compound	symmetry	case	experimental value	method	remark	result
Ca2MgO3	P-3m1	sulfur-on-oxygen substitution (S_O) (next to 3 Ca and 3 Mg), 1 of 12 replaced	-	GGA-PBEsol	-	substitution energy E_sub 3.4 eV
TlMnAsI6	P312	-	-	GAM	doubtful: it includes the strain energy of another functional's geometry	formation energy from the elements -0.5 eV/atom
ordered LiAl0.5Ga0.5Te2	Pc	-	-	GGA-PBEsol	-	formation energy from the elements -0.6 eV/atom
Ca5NbN4F2	Amm2	Bi substituting for Nb, 1 in 4	-	PET-OMat-S (machine-learned potential)	-	substitution energy E_sub 3.9 eV
Co2Ni2InSb	P-6m2	(11-20)-oriented surface, t_film = 6.4 Å	-	r²SCAN	not the ground state	E_vac − EF 4.6 eV
Bi3TeSe3	P2_1/m	-	-	r2SCAN+SOC	-	electronic DOS in a window of about ±0.4 eV centered on the Fermi energy 0.314 states/eV per atom
VCuZn6	P4/mmm	neutral Zn-on-V antisite, 32-atom cell	-	PBEsol+DMFT	-	maximum PM-phase persistent d-shell moment 1.989 μ_B; maximum instantaneous local moment of a d shell 2.723 μ_B
MnFe3	I4/mmm	(100)-oriented surface, t_film = 3.4 Å	-	HSE	-	calculated band gap 0.0 eV
Ti4NbCN4	I4/mmm	-	-	GGA-PBEsol	-	formation energy from the elements -1.6 eV/atom
ordered Sc2Al0.5In0.5Si2	P4/m	-	-	GGA-PBEsol	-	bulk elastic modulus 103 GPa
ZrMoSi	Pnma	(010)-oriented surface, t_film = 7.0 Å	-	vdW-DF-C09	-	electronic DOS in a window of about ±0.2 eV centered on the Fermi energy 0.617 states/eV per atom
Hf6NO	R-3	(10-10) surface, 8.0 Å film	-	HSE	doubtful: it includes the strain energy of another functional's geometry	E_surf 2.3 J/m2
Cs2CdGeTe4	I-42m	-	-	GGA-PBEsol	-	elastic Debye temperature θD 117.2 K
Ba3FeN3	P6_3/m	oxygen-on-nitrogen substitution (O_N), 1 of 12 replaced	-	HSE	-	electronic DOS in a window of about ±0.4 eV centered on the Fermi energy 0.137 states/eV per atom; electron spin polarization in an energy window around EF 11.42 %; net spin magnetic moment per cell 1 μ_B; maximum site-projected spin moment 2.464 μ_B
CrSnO4	I-4m2	-	-	MACE-MPA-0 (machine-learned potential)	without LO-TO splitting	highest-frequency Γ mode without LO–TO splitting 665 cm^-1
AlNbO4	I4_1md	(100)-oriented surface, t_film = 9.7 Å	-	r2SCAN+D3(BJ)	-	calculated band gap 2.2 eV
Y3PtAg2	P4/mmm	-	-	DFT-LDA	-	electronic DOS in a window of about ±0.4 eV centered on the Fermi energy 0.738 states/eV per atom
Pt8PdCu2	C2/m	(001)-oriented surface, t_film = 11.8 Å	-	r²SCAN	-	electronic DOS in a window of about ±0.2 eV centered on the Fermi energy 1.182 states/eV per atom
hcp Cu	P6_3/mmc	-	Cu (phase not stated): band gap 0 eV (a metal, no gap)	M11-L	-	calculated band gap 0.0 eV
HgI2	-	Cd substituting for Hg in a sheet, 1 in 8	-	r²SCAN	-	ionization potential (IP) 6.7 eV
SrPt4B	P6/mmm	neutral platinum-site vacancy (V_Pt) (6-fold site), pure-element reservoirs, 36-atom supercell	-	BLYP	doubtful: it includes the strain energy of another functional's geometry	energy of formation 0.2 eV
D024 ZrPt3	P63/mmc	Y substituting for Zr (site 2 of 2), 1 in 8	-	HISS	-	electronic DOS in a window of about ±0.4 eV centered on the Fermi energy 0.222 states/eV per atom
Fe5Ni	-	(010) slab, slab thickness ca. 15 Å, Miller indices {110} in the underlying cubic lattice, Mn substitution at the outermost Fe positions	-	GGA-PBEsol	doubtful	magnetic moment 0.6 μB/atom
ordered InP0.5As0.25Sb0.25	Amm2	nitrogen-on-arsenic substitution (N_As) (site 2 of 2), 1 of 4 replaced	-	HISS	-	calculated maximum gap around the Fermi energy 0.484 eV; calculated highest occupied to lowest unoccupied eigenvalue gap 0.484 eV
ζ-V4C3	-	-	-	GGA-PBEsol	-	volume per atom 10 Å^3/atom
La6Ag3Au	Amm2	-	-	MACE-MPA-0 (machine-learned potential)	-	polycrystalline transverse sound velocity 1.486 km s⁻¹; elastic Debye temperature θD 160.2 K
Co3Ni5	Cmmm	-	-	GGA-PBEsol	-	formation energy from the elements 0.0 eV/atom
PbFCl-type CaHCl	P4/nmm	oxygen-on-chlorine substitution (O_Cl), 1 of 16 replaced	-	GGA-PBEsol	-	substitution energy E_sub 2.0 eV
Y12Ni6Sn	Im-3	neutral yttrium-site vacancy (V_Y), pure-element reservoirs, 38-atom supercell	-	GGA-PBEsol	-	energy of formation 2.6 eV
Ca2Ni3CuSi2	P3m1	(11-20)-oriented surface, t_film = 4.0 Å	-	PET-OMat-S (machine-learned potential)	-	E_surf 1.3 J/m2
NbNi5	F-43m	-	-	MACE-MPA-0 (machine-learned potential)	-	formation energy from the elements -0.2 eV/atom
NiSb2O6	P4_2/mnm	(100)-oriented surface, t_film = 9.3 Å	-	GGA-PBEsol	-	E_surf 1.3 J/m2